DFT results

| Crystal | Symmetry | System | Method | Result |
|---|---|---|---|---|
| Co3ScO6 | C2/m | temperature: 300 | HSE | c-axis κ$_{l}$ at T = 300 K obtained by solving the BTE at the HSE06 level 19.32 W/m·K |
| Ni3SiO5 | C2/m | - | HSE | theoretical minimum vertical gap between the valence and conduction bands 4.66 eV |